{"compound": "filled skutterudite SrFe4Sb12", "method": "r2SCAN meta-GGA", "average volume per atom [Å3/atom]": 23.1}
{"compound": "Mn6Cu3Ga intermetallic", "space_group": "P4/nmm, No. 129", "method": "r2SCAN meta-GGA", "average volume per atom [Å3/atom]": 13.5}
{"compound": "Mg2SnPBr3", "space_group": "P21/m, No. 11", "method": "r2SCAN+rVV10", "average volume per atom [Å3/atom]": 27.5}
{"compound": "SiAs2Se5", "space_group": "P-1, No. 2", "method": "r2SCAN+rVV10", "average volume per atom [Å3/atom]": 27.1}